formula, symmetry, method, magnetic moment [μB/atom], expt.
orthorhombic YbNiC2, "Amm2, #38", r2SCAN meta-GGA, 0.1, -
tetragonal Ni5Pt, "P4/mmm, #123", r2SCAN meta-GGA, 0.7, -
CeCo5P3, Pnma, r2SCAN meta-GGA, 0.0, -
cubic TiNiRhGa, "F-43m, #216", r2SCAN meta-GGA, 0.0, -
hexagonal Ti6FeGe2, "P-62m, #189", r2SCAN meta-GGA, 0.0, -
orthorhombic La2CoCu3, "Pmm2, #25", r2SCAN meta-GGA, 0.0, -
tetragonal NbV4Ir5, "P4/mmm, #123", r2SCAN meta-GGA, 0.0, -
K2ReCl4F2, I4/mmm, r2SCAN+rVV10, 0.0, -
cubic EuGaF6, "Fm-3m, #225", r2SCAN meta-GGA, 0.8, -
tetragonal UPb, "I4_1/amd, #141", r2SCAN meta-GGA, 0.0, -
tetragonal Fe5Si3, "I4/mcm, #140", r2SCAN meta-GGA, 0.0, "Fe5Si3 (D8_8 (Mn5Si3 type), P63/mcm): saturation moment per atom = 0.606 μB (0 K)"
rhombohedral Ta2VFe3, "R-3m, #166", r2SCAN meta-GGA, 0.0, -
trigonal Rb3LiMn2Br9, "P-3m1, #164", r2SCAN+U+rVV10, 0.6, -
Sr7EuIr2O12, R32, r2SCAN meta-GGA, 0.3, -
tetragonal CrRh4Pt4, "I4/mmm, #139", r2SCAN meta-GGA, 0.0, -
monoclinic Ti3Br7Cl, "Cm, #8", r2SCAN+U+rVV10, 0.4, -